Calculated properties

B replacing O in Al2MgO4 spinel was studied in r2SCAN with HSE06 band edges (remark: an unsure finite-size correction; such peaks were too low in GaN), where its PL band maximum ħω_max for radiative capture of a VBM hole in charge state +2 equals 2.23 eV.

the reaction of [SiO2(OH)2]²⁻ with C4H6O6 in water to give [Si(C4H3O6)(OH)3]²⁻ and H2O (ligand, in any protonation state: L-tartrate) was studied in ωB97M-V/SMD//B3LYP-D4 with 12 explicit outer waters plus a DLPNO-CCSD(T) correction found without them (remark: not checked against measurements, and ωB97M-V/SMD's mean absolute error on binding constants is 1.8 log units), where its base-10 logarithm of the equilibrium constant at 25 °C equals 18.5.

Within ωB97M-V/SMD//B3LYP-D4, TS2 for Si–N bond cleavage in Si(CH3)(OH)2-NHSiH3 (SiCN cluster model) by aqueous OH⁻ (3 further explicit waters, etchant at 1 mol/L, associative path; at this point: Si-N breaks and H transfer) is found to have a WBI(Si–N_leaving) of 0.46, an IAO-derived charge of the silicon center of 1.74 e and an IAO charge on the leaving N of -1.06 e.

The reaction Zr(hfac)2* + F* + Hhfac(g) → Zr(hfac)3* + HF(g) at the added Zr atom (originally bonded to 6 F) on β-ZrF4(100) plus one ZrF4 formula unit (1.54 nm² cell) was studied in rev-vdW-DF2//r2SCAN+rVV10 (remark: not checked against measurements; crowded by its periodic images), where its reaction energy ΔE for taking up the ligand equals -0.06 eV.

When TaAl3 (phase not stated) is measured, the work function is 3 eV (1500 K, approximate). Within optB88-vdW//rev-vdW-DF2, the (001) surface of TaAl3 (#139) (outer planes as cut: AlTa/Al2/AlTa/Al2 at depths of 0.0/2.1/4.3/6.4 Å, axes: 3.8 × 3.8 × 8.6 Å) (remark: not checked against measurements) is found to have a WF of 4.60 eV.

Within r2SCAN meta-GGA, a freestanding [100]-oriented nanowire, 0.44 nm in diameter, of NbAs (#109) (3 atoms per repeat, as NbAs2) (remark: magnetic here, unlike the bulk, perhaps spuriously) is found to have a maximum atomic magnetic moment of 0.94 Bohr magnetons, a lowest signed atom-resolved magnetic moment (positive along the largest moment) of -0.09 Bohr magnetons and a sum of local magnetic moments per 3-atom cell of 0.76 Bohr magnetons.

the gas-phase dissociative electron attachment e⁻ + SeMe(SiH3) → SeMe⁻ + SiH3 was studied in B2GP-PLYP-D3(BJ)//ωB97X-D3(BJ) (remark: not checked against measurements), where its thermochemical onset at 0 K equals 1.45 eV.

the aqueous cleavage of the Si-Ge bond of Si(OSiH3)(GeH3)2-GeH3 (a cluster model of SiGe under its native oxide) by water (3 further explicit waters, in pure water, direct path with no adduct) was studied in ωB97M-V/SMD//B3LYP-D4 (remark: this method missed its lab check), where its Eel(reactant complex) − Eel(separated reactants) equals -30.3 kJ/mol, its electronic energy of the first transition state relative to the separated reactants (Si-O forms, Si-Ge breaks and H transfer) equals 40.8 kJ/mol, its electronic energy of the reaction intermediate (bond broken, new group bound to the centre) relative to the isolated reactants equals 25.9 kJ/mol, its electronic energy of the transition state involving 2 hydrogen transfers (TS2) referenced to the infinitely separated reactants equals 41.3 kJ/mol and its ΔEel(separated reactants → product complex) equals -101.6 kJ/mol.

Within RPBE on r2SCAN+rVV10 geometries, one Pd atom on free-standing pristine monolayer GaS (remark: the same calculation in r2SCAN+rVV10 missed its lab check) is found to have a maximum binding energy over all sites, relative to the free atom (positive = bound) of 2.04 eV and a saddle-point energy for passing through, measured from the free-atom limit of -0.46 eV.

the decomposition SiCl2CH3* → SiClCH3* + Cl* over Si-terminated IrSi(011), indexed with b < a < c was studied in r2SCAN+rVV10//rev-vdW-DF2 (remark: not checked against measurements), where its ΔrE for separately adsorbed species equals -0.64 eV.

Within ωB97M-V/SMD//B3LYP-D4, the intermediate in the aqueous cleavage of the Ge-F bond of [GeF5-F]²⁻ by OH⁻ (3 further explicit waters, etchant at 1 mol/L, dissociative path; at this point: with the bond broken and nothing in its place) (remark: continuum solvation is poor at so high a charge) is found to have an IAO-derived charge of the germanium center of 1.97 e and an IAO charge on the leaving F of -0.74 e.

Within RPBE//rev-vdW-DF2, *MoO(NH3)Cl → *MoO(HCl)(NH2) on β-Mo2N(001) (Mo/N termination) (remark: this method puts whole depositions too far uphill) is found to have a ΔrE for separately adsorbed species of 2.17 eV.